First-principles data

- RhH2Cl6 (C2/c): r²SCAN+rVV10 shifted to the HSE06 gap refractive index along the a axis at 589 nm 1.59, RI (λ = 589 nm, ⊥ ab plane) 2.21, RI at 589 nm (along b) 3.01